DFT results

Nb5Te4 (space group I4/m), I substituting for Te, 1 in 12 by r²SCAN-L (remark: doubtful: the average over energy may be far from the value at the Fermi level itself, and can even change the other way) => D(E) averaged from about 0.4 eV below to about 0.4 eV above EF 0.471 states/eV per atom
HfWTi2O8 (space group Cmmm) by DFT-HSE06 => D(E) averaged from about 0.4 eV below to about 0.4 eV above EF 0.368 states/eV per atom
ZrMnGe2 (space group P4/nmm), (100) surface, 11.2 Å film by HISS => calculated energy gap 0.00 eV
ordered ZnSi0.25Ge0.75As2 (space group #5) by DFT-PBEsol => atomic volume 22.3 Å^3/atom